Calculated properties

1. RhAgP2O8 [P-1], neutral Ag-on-P antisite, 36-atom cell: r²SCAN mean outward shift of the defect site's first shell of neighbours 0.325 Å, largest shift of a host atom 0.915 Å
2. tetragonal Mg4AlSn [P4/mmm, tetragonal], neutral point defect Vac_Sn, 24-atom cell: r²SCAN mean outward shift of the defect site's first shell of neighbours 0.041 Å, largest shift of a host atom 0.046 Å
3. monoclinic Sc4Sb2PS [P2/m, monoclinic], neutral point defect Vac_Sc (next to 2 P, 1 S and 3 Sb), 32-atom cell: r²SCAN mean outward shift of the defect site's first shell of neighbours -0.010 Å, largest shift of a host atom 0.150 Å
4. monoclinic La6PtSe5 [C2/m, monoclinic], neutral point defect Vac_Se (site 3 of 3), 36-atom cell: r²SCAN mean outward shift of the defect site's first shell of neighbours 0.018 Å, largest shift of a host atom 0.068 Å
5. monoclinic SrCaSn2Te4 [P2/m, monoclinic], neutral point defect Vac_Te (next to 2 Ca, 3 Sn and 1 Sr), 32-atom cell: r²SCAN mean outward shift of the defect site's first shell of neighbours -0.089 Å, largest shift of a host atom 0.524 Å
6. tetragonal CrNi6Sb [P4/mmm, tetragonal], neutral point defect Vac_Ni (next to 4 Cr and 8 Ni), 32-atom cell: r²SCAN mean outward shift of the defect site's first shell of neighbours -0.027 Å, largest shift of a host atom 0.031 Å
7. trigonal EuMg2Sb2 [P-3m1, trigonal], neutral point defect Mg_Eu, 30-atom cell: PBEsol mean outward shift of the defect site's first shell of neighbours -0.094 Å, largest shift of a host atom 0.095 Å
8. triclinic In6Ga2P3As5 [P1, triclinic], neutral point defect Vac_Ga (next to 1 As and 3 P), 32-atom cell: r²SCAN mean outward shift of the defect site's first shell of neighbours -0.088 Å, largest shift of a host atom 0.306 Å
9. orthorhombic hafnium germanate (HfGeO4) [Cmmm, orthorhombic], neutral point defect Vac_O (next to 1 Ge and 2 Hf), 24-atom cell: r²SCAN mean outward shift of the defect site's first shell of neighbours -0.124 Å, largest shift of a host atom 0.534 Å
10. monoclinic CdHg4Se3Te2 [Cm, monoclinic], neutral point defect Vac_Hg (site 1 of 4), 30-atom cell: r²SCAN mean outward shift of the defect site's first shell of neighbours -0.223 Å, largest shift of a host atom 0.329 Å
11. monoclinic Sr2Au6AgZn [C2/m, monoclinic], neutral point defect Vac_Sr, 30-atom cell: r²SCAN mean outward shift of the defect site's first shell of neighbours 0.012 Å, largest shift of a host atom 0.179 Å
12. trigonal Ta3Nb2Mo2P7 [P3m1, trigonal], neutral point defect Vac_Mo (site 1 of 2), 42-atom cell: r²SCAN mean outward shift of the defect site's first shell of neighbours -0.050 Å, largest shift of a host atom 0.056 Å
13. trigonal Hf2ZrTiSe8 [P3m1, trigonal], neutral point defect Vac_Se (site 8 of 8), 36-atom cell: r2SCAN+D3(BJ) mean outward shift of the defect site's first shell of neighbours 0.288 Å, largest shift of a host atom 0.314 Å
14. trigonal Hf2PtS4Se2 [P3m1, trigonal], neutral point defect Pt_Hf (next to 6 S), 36-atom cell: r2SCAN+D3(BJ) mean outward shift of the defect site's first shell of neighbours -0.098 Å, largest shift of a host atom 0.108 Å
15. triclinic In2NAs [P1, triclinic], neutral point defect Vac_In (site 6 of 6), 24-atom cell: r²SCAN (remark: doubtful: the result may have an error that comes from the set-up or the analysis) mean outward shift of the defect site's first shell of neighbours 0.423 Å
16. monoclinic Nb2MoAl9 [C2/m, monoclinic], neutral point defect Mo_Al (site 3 of 5), 36-atom cell: r²SCAN mean outward shift of the defect site's first shell of neighbours -0.024 Å, largest shift of a host atom 0.168 Å
17. CdZn2Se3 [I-4m2], neutral Zn vacancy, 30-atom cell: r²SCAN mean outward shift of the defect site's first shell of neighbours -0.085 Å, largest shift of a host atom 0.127 Å
18. tetragonal K2NaIrCl6 [I4/m, tetragonal], neutral point defect Na_K, 30-atom cell: r²SCAN mean outward shift of the defect site's first shell of neighbours -0.046 Å, largest shift of a host atom 0.619 Å
19. hexagonal ScPd6Sn2 [P-62m, hexagonal], neutral point defect Sc_Pd (13-fold site), 27-atom cell: r²SCAN mean outward shift of the defect site's first shell of neighbours 0.015 Å, largest shift of a host atom 0.285 Å
20. tetragonal Cr2FeGaN [P4/mmm, tetragonal], neutral point defect Ga_Cr, 30-atom cell: r²SCAN (remark: doubtful: the cell may not be fully relaxed) mean outward shift of the defect site's first shell of neighbours 0.220 Å, largest shift of a host atom 0.339 Å
21. orthorhombic ZrTiTa2N4 [Pmm2, orthorhombic], neutral point defect Ta_Ti, 32-atom cell: r²SCAN mean outward shift of the defect site's first shell of neighbours -0.007 Å, largest shift of a host atom 0.021 Å
22. tetragonal Zn4SSe3 [I-42m, tetragonal], neutral point defect Vac_Se (site 1 of 2), 32-atom cell: r²SCAN mean outward shift of the defect site's first shell of neighbours -0.148 Å, largest shift of a host atom 0.755 Å
23. tetragonal ThNAt [P4/nmm, tetragonal], neutral point defect Vac_N, 24-atom cell: r2SCAN+D3(BJ) mean outward shift of the defect site's first shell of neighbours 0.048 Å, largest shift of a host atom 0.059 Å
24. orthorhombic BaAuSn [Imm2, orthorhombic], neutral point defect Vac_Au, 24-atom cell: r²SCAN mean outward shift of the defect site's first shell of neighbours 0.072 Å, largest shift of a host atom 0.137 Å
25. hexagonal Nb2RhAl3 [P63/mmc, hexagonal], neutral point defect Vac_Nb, 36-atom cell: r²SCAN mean outward shift of the defect site's first shell of neighbours 0.015 Å, largest shift of a host atom 0.069 Å
26. tetragonal Hf12In3Ga [P4/mmm, tetragonal], neutral point defect Vac_Hf (site 5 of 5), 32-atom cell: r²SCAN mean outward shift of the defect site's first shell of neighbours -0.018 Å, largest shift of a host atom 0.068 Å
27. cubic La3PbC [Pm-3m, cubic], neutral point defect Vac_Pb, 40-atom cell: r²SCAN mean outward shift of the defect site's first shell of neighbours 0.117 Å, largest shift of a host atom 0.117 Å
28. tetragonal Hf2TaAu [P4/mmm, tetragonal], neutral point defect Vac_Ta, 32-atom cell: r²SCAN mean outward shift of the defect site's first shell of neighbours -0.141 Å, largest shift of a host atom 0.213 Å
29. rhombohedral In2Ga5Sb7 [R3m, rhombohedral], neutral point defect Vac_Ga (site 4 of 5), 42-atom cell: r²SCAN mean outward shift of the defect site's first shell of neighbours -0.225 Å, largest shift of a host atom 0.351 Å
30. hexagonal LuFe4B [P6/mmm, hexagonal], neutral point defect Lu_Fe (12-fold site), 36-atom cell: r²SCAN mean outward shift of the defect site's first shell of neighbours 0.112 Å, largest shift of a host atom 0.252 Å
31. rhombohedral CuGaSn2O6 [R3, rhombohedral], neutral point defect Cu_Ga, 40-atom cell: r²SCAN mean outward shift of the defect site's first shell of neighbours 0.110 Å, largest shift of a host atom 0.212 Å
32. rhombohedral B4PAs2Sb [R3m, rhombohedral], neutral point defect Vac_As (site 1 of 2), 32-atom cell: r²SCAN (remark: doubtful: the cell, or its vacuum, may be too small for this result) mean outward shift of the defect site's first shell of neighbours 0.692 Å, largest shift of a host atom 0.888 Å